orthorhombic PtSbSe (space group Pmn21, #31) was studied in HSEsol, where its calculated VBM–CBM gap equals 0.00 eV. Y2ScGaN4 (space group Cmmm) was studied in HSE06, where its calculated VBM–CBM gap equals 1.68 eV.